We ran r2SCAN meta-GGA on CaZr4N5 (space group #87) and found that its electrical resistivity due to phonon scattering at 300 K in the direction of highest conductivity (r²SCAN plus any spin-orbit coupling correction) is 18.76 uOhm cm.
When Mg15Cd (space group P-6m2) is calculated with r2SCAN meta-GGA, the electrical resistivity due to phonon scattering at 300 K in the direction of highest conductivity (r²SCAN plus any spin-orbit coupling correction) is 6.27 uOhm cm.
When ZrNbCu (space group #129) is calculated with r2SCAN meta-GGA, the electrical resistivity due to phonon scattering at 300 K in the direction of highest conductivity (r²SCAN plus any spin-orbit coupling correction) is 23.84 uOhm cm.
When NiPdSi2 (space group #11) is calculated with r2SCAN meta-GGA, the electrical resistivity due to phonon scattering at 300 K in the direction of highest conductivity (r²SCAN plus any spin-orbit coupling correction) is 14.83 uOhm cm.
When MoRu3 (space group #187) is calculated with r2SCAN meta-GGA, the electrical resistivity due to phonon scattering at 300 K in the direction of highest conductivity (r²SCAN plus any spin-orbit coupling correction) is 16.07 uOhm cm.
When Mo2Si (space group #162) is calculated with r2SCAN meta-GGA, the electrical resistivity due to phonon scattering at 300 K in the direction of highest conductivity (r²SCAN plus any spin-orbit coupling correction) is 27.57 uOhm cm.
When YMg4Pd (space group #51) is calculated with r2SCAN meta-GGA, the electrical resistivity due to phonon scattering at 300 K in the direction of highest conductivity (r²SCAN plus any spin-orbit coupling correction) is 17.24 uOhm cm.
When Tb4Ni3Rh (space group #25) is calculated with r2SCAN meta-GGA, the electrical resistivity due to phonon scattering at 300 K in the direction of highest conductivity (r²SCAN plus any spin-orbit coupling correction) is 30.05 uOhm cm.
We ran r2SCAN meta-GGA on ruthenium trioxide (space group #182) and found that its electrical resistivity due to phonon scattering at 300 K in the direction of highest conductivity (r²SCAN plus any spin-orbit coupling correction) is 23.19 uOhm cm.
When Pd5InAs (space group #123) is calculated with r2SCAN meta-GGA, the electrical resistivity due to phonon scattering at 300 K in the direction of highest conductivity (r²SCAN plus any spin-orbit coupling correction) is 9.75 uOhm cm.
When rhodium monoboride (space group #194) is calculated with r2SCAN meta-GGA, the electrical resistivity due to phonon scattering at 300 K in the direction of highest conductivity (r²SCAN plus any spin-orbit coupling correction) is 5.75 uOhm cm.
We ran r2SCAN meta-GGA on Ti2VC3 (space group #71) and found that its electrical resistivity due to phonon scattering at 300 K in the direction of highest conductivity (r²SCAN plus any spin-orbit coupling correction) is 24.25 uOhm cm.
When TiNbB2 (space group #38) is calculated with r2SCAN meta-GGA, the electrical resistivity due to phonon scattering at 300 K in the direction of highest conductivity (r²SCAN plus any spin-orbit coupling correction) is 7.35 uOhm cm.
We ran r2SCAN meta-GGA on Zr3BeO (space group Cmcm) and found that its electrical resistivity due to phonon scattering at 300 K in the direction of highest conductivity (r²SCAN plus any spin-orbit coupling correction) is 38.36 uOhm cm.
When LaCo2B2 (space group #139) is calculated with r2SCAN meta-GGA, the electrical resistivity due to phonon scattering at 300 K in the direction of highest conductivity (r²SCAN plus any spin-orbit coupling correction) is 18.78 uOhm cm.
We ran r2SCAN meta-GGA on TiNb3C4 (space group #166) (spin-orbit: if heavy) and found that its electrical resistivity due to phonon scattering at 300 K in the direction of highest conductivity (r²SCAN plus any spin-orbit coupling correction) is 25.60 uOhm cm, its r2SCAN electrical resistivity anisotropy ratio (max/min, including any SOC correction) is 1.01, its electron-phonon resistivity at 77 K in the Ziman approximation is 2.69 uOhm cm, its temperature coefficient of the phonon-limited resistivity at 300 K (r2SCAN, with any spin-orbit correction) is 0.424 % per K, its r2SCAN Drude scattering time τ of electrons at 300 K, including any SOC correction is 4.9 fs and its r2SCAN plasma energy including any spin-orbit correction is 6.24 eV.
We ran r2SCAN meta-GGA on Y3Ti2N4 (space group #12) and found that its electrical resistivity due to phonon scattering at 300 K in the direction of highest conductivity (r²SCAN plus any spin-orbit coupling correction) is 39.13 uOhm cm.
We ran r2SCAN meta-GGA on YRh3P (space group I4mm) and found that its electrical resistivity due to phonon scattering at 300 K in the direction of highest conductivity (r²SCAN plus any spin-orbit coupling correction) is 26.20 uOhm cm.
We ran r2SCAN meta-GGA on Ca2Rh3P (space group #213) (spin-orbit: if heavy) and found that its electrical resistivity due to phonon scattering at 300 K in the direction of highest conductivity (r²SCAN plus any spin-orbit coupling correction) is 57.25 uOhm cm, its r2SCAN electrical resistivity anisotropy ratio (max/min, including any SOC correction) is 1.00, its phonon contribution to the resistivity at 77 K from Ziman's formula with the r2SCAN functional and any spin-orbit coupling (SOC) correction is 8.75 uOhm cm, its temperature coefficient of resistivity (TCR) due to electron-phonon scattering at 300 K is 0.365 % per K, its r2SCAN Drude scattering time τ of electrons at 300 K, including any SOC correction is 12.9 fs and its r2SCAN plasma energy including any spin-orbit correction is 2.57 eV.
When PrPd4Ag (space group #123) (spin-orbit: if heavy) is calculated with r2SCAN meta-GGA, the electrical resistivity due to phonon scattering at 300 K in the direction of highest conductivity (r²SCAN plus any spin-orbit coupling correction) is 17.60 uOhm cm, the r2SCAN electrical resistivity anisotropy ratio (max/min, including any SOC correction) is 1.64, the phonon contribution to the resistivity at 77 K from Ziman's formula with the r2SCAN functional and any spin-orbit coupling (SOC) correction is 3.94 uOhm cm, the temperature coefficient of resistivity (TCR) due to electron-phonon scattering at 300 K is 0.348 % per K, the r2SCAN Drude scattering time τ of electrons at 300 K, including any SOC correction is 20.1 fs and the r2SCAN plasma energy including any spin-orbit correction is 3.47 eV.
We ran r2SCAN meta-GGA on Zr3GaN (space group #63) and found that its electrical resistivity due to phonon scattering at 300 K in the direction of highest conductivity (r²SCAN plus any spin-orbit coupling correction) is 17.45 uOhm cm.
We ran r2SCAN meta-GGA on SrNi2Ge (space group P63/mmc) and found that its electrical resistivity due to phonon scattering at 300 K in the direction of highest conductivity (r²SCAN plus any spin-orbit coupling correction) is 7.91 uOhm cm.
We ran r2SCAN meta-GGA on V2PdN (space group #194) and found that its electrical resistivity due to phonon scattering at 300 K in the direction of highest conductivity (r²SCAN plus any spin-orbit coupling correction) is 20.18 uOhm cm.
We ran r2SCAN meta-GGA on TiMo (space group Cmmm) and found that its electrical resistivity due to phonon scattering at 300 K in the direction of highest conductivity (r²SCAN plus any spin-orbit coupling correction) is 18.57 uOhm cm.